BMe3 adsorbed on amorphous HfO2 with 6.7 OH per nm², adsorbed as the whole molecule, 0.84 per square nanometre; RPBE-D3//r2SCAN+rVV10 (remark: not checked against measurements; one small patch, and a learned potential made the glass); adsorption energy, defined as E(adsorbate/surface) − E(surface) − E(free adsorbate): -0.65 eV